When the reaction H(g) + H* → H2(g) (abstraction by a radical) at a surface Si atom on H-covered Si(110) (1.25 nm² cell) is calculated with ωB97M-V//r²SCAN+rVV10 (remark: not checked against measurements), the reaction energy (from the separated reactants to the separated products) is -0.99 eV, the reaction energy (from the separated reactants to the adsorbed products, before desorption) is -1.03 eV and the desorption energy of the gaseous product is 0.04 eV. We ran rev-vdW-DF2//r²SCAN+rVV10 on the reaction Ta(NMe2)5 → Ta(NMe2)4* + NMe2* (Ta(NMe2)5 = pentakis(dimethylamido)tantalum) at a full inhibitor layer of acetic acid (bound by AcOH → C2H3O2* + ½ H2; 6.7 per nm²), less one molecule per cell, on clean copper (111) surface (surface cell area 1.48 nm²) (remark: not checked against measurements; a surface atom is drawn up, over an unknown barrier; the inhibitors move aside, over an unknown barrier) and found that its reaction energy (from the separated reactants to the adsorbed products) is 2.18 eV. We ran rev-vdW-DF2//r²SCAN+rVV10 on the reaction RuO4 → RuO3* + O* at a full inhibitor layer of hexanethiol (bound by HexSH → C6H13S* + ½ H2; 5.7 per nm²) on bare Ru(0001) (1.57 nm² cell) (remark: not checked against measurements; other bonds change too; the inhibitors move aside, over an unknown barrier) and found that its reaction energy (from the separated reactants to the adsorbed products) is -2.88 eV. We ran r²SCAN+rVV10//rev-vdW-DF2 on cyclo[C(CHC)CCCHCHCH]* + O* → cyclo[C(CC)CCCHCHCH]* + OH* on Mo(321) (remark: not checked against measurements) and found that its reaction energy (each species adsorbed separately) is 0.57 eV. We ran rev-vdW-DF2//r²SCAN+rVV10 on the reaction O-H* + (O)2MoCl3* → (O)3MoCl2* + HCl (later ligand exchange; following O-H* + MoCl5 → O-MoCl4* + HCl and then O-H* + O-MoCl4* → (O)2MoCl3* + HCl; the grafted Mo is bonded to two O of the surface) on amorphous SiO2 with 4.1×10¹⁴ OH/cm² (1.45 nm² supercell) (remark: not checked against measurements; one patch of a glass that a learned potential made) and found that its reaction energy (to the separated products) is 0.91 eV, its reaction energy (to the adsorbed products, before desorption) is 0.72 eV and its desorption energy of the gaseous product is 0.19 eV. We ran RPBE//rev-vdW-DF2 on the reaction SiCl2SiCl3* → SiCl3* + SiCl2* on Si-terminated hexagonal MoSi2(10-11) (remark: not checked against measurements) and found that its reaction energy (each species adsorbed separately) is -0.77 eV. When the reaction C2H5* → CH3* + CH2* on Si/Ti-terminated Ti5Si3(0001) is calculated with RPBE//rev-vdW-DF2 (remark: not checked against measurements; its magnetic state may differ from rev-vdW-DF2's; the program warned about an electronic state), the reaction energy (each species adsorbed separately) is -0.32 eV. We ran r²SCAN+rVV10//rev-vdW-DF2 on the reaction CH2CH* → C2H2* + H* on Ir(111) (remark: not checked against measurements) and found that its reaction energy (each species adsorbed separately) is -0.48 eV.